Calculations on a complex of O-site F and O-site C (F_{O}–C_{O}) in monoclinic HfO2 (charge 0, spin 1/2, on the O site with 4 Hf at a mean 2.20 Å and the O site with 3 Hf at a mean 2.08 Å, about C1 symmetry, nucleus: Hf with 5 O at 2.02 to 2.27 Å, 1 C at 2.19 Å and 1 F at 2.34 Å, 2.19 Å from the atom with the most spin) with DD-PBE0 on HSE06 geometries (remark: this charge is never the stable one) yield a spin density integrated over the atom's Voronoi cell of 0.028 electrons. With r2SCAN on r2SCAN+rVV10 geometries, we obtain for a C atom (bonded to H, 2 C and Ru; one of 7 alike) of intact adsorbed Ru(EtCp)2 on 0.25 ML O(fcc)/Ir(111)-(2×2) (coverage 0.98 per nm²) (remark: partly dissociated, with a bond stretched by over 18%; the hole is probably overscreened in this small cell) a Bader charge of C with the core hole (hole charge included) of -1.25 e and a ΔN_Bader of the adsorbate (core-hole state minus ground state, overestimates charge transfer) of 0.51. With r2SCAN+rVV10, we obtain for a Cl atom (in Cl3Mo; bonded to Mo, and to Al of the surface; one of 3 alike) of the adsorbed product of the step MoCl4* → MoCl3* + Cl* (earlier: MoCl5 dissociates at its bond to Cl) on uncovered (111) face of aluminum (coverage 0.91 per nm²) (remark: the product may have lower forms) a bond length d(Cl-Mo) of 2.70 Å, a bond length between adsorbate Cl and surface Al of 2.20 Å and a height along the surface normal, measured from the adsorbate-free slab's topmost heavy atom of 3.2 Å. With ωB97X-D3(BJ), we obtain for the HfI4···Si(OH)2(OSiH3)2 reactant complex leading to Hf(OSi(OH)(OSiH3)2)I3 and HI in the gas phase (singlet; second reactant: a molecular model of a geminal silanol; surface modeled: silica) a r(Hf–I) of the scissile bond of 2.77 Å, a MBO(Hf–I) for the bond broken during the reaction of 1.05, a r(H–O) of the scissile bond of 0.97 Å, a MBO(H–O) for the bond broken during the reaction of 0.89, a Hf-O bond distance (bond that forms during the reaction) of 2.33 Å and a hafnium-oxygen bond order from Mayer analysis for the bond that the reaction forms of 0.35. Calculations on the layered Ruddlesden-Popper perovskite Ca2ZrO4 ((001) film at -2% biaxial strain, space group Pbca, the ideal Ruddlesden-Popper cell's axes a ≤ b, single domain at 0 K and fixed strain) with PBEsol (remark: not checked against measurements) yield an isotropic average of the static dielectric tensor of 21.6, a static dielectric constant perpendicular to the film of 16.7, an a-axis static dielectric constant of 24.1, a total (electronic + ionic) dielectric constant along b of 24.1 and an εc(0) of 16.7. Calculations on C2 on the (0001) surface of ruthenium precovered with 3.9 oxygen atoms per nm² (1.02 nm² cell) with RPBE//rev-vdW-DF2 (remark: the same calculation in rev-vdW-DF2 missed its lab check on clean surfaces) yield a ΔE_form (ref. CH4(g) and H2(g)) of 4.27 eV and an E_ads − E_ads(clean surface), positive if weaker of 0.68 eV. With r2SCAN+rVV10, we obtain for wurtzite GaN with Mg on 16.7% of the cation sites and Hf on 16.7% of the cation sites (stress-free, one quasi-random Ga32Mg8Hf8N48 cell, single domain) (remark: not checked against measurements) a stress-form piezoelectric constant (e33) of 1.66 C/m2, a stress-form piezoelectric constant (e31) of -0.51 C/m2, a stress-form piezoelectric constant (e15) of -0.28 C/m2 and an effective e31 of a clamped film of -1.25 C/m2. With r2SCAN-D4/SMD//B3LYP-D4 with 12 explicit outer waters, we obtain for the acid dissociation CH6N⁺ ⇌ CH5N + H⁺ in water (ligand, in any protonation state: methylamine) (remark: the method's mean absolute error on like measurements is 2.0 log units) a pK_a at 25 °C of 8.4.